Simulation summary

tetragonal EuCo2As2 (I4/mmm, #139) by r2SCAN meta-GGA -> modulus of the electron spin polarization P(EF) 27 %
Zr2TiCu3 (P63/mmc) by r2SCAN meta-GGA -> modulus of the electron spin polarization P(EF) 16 %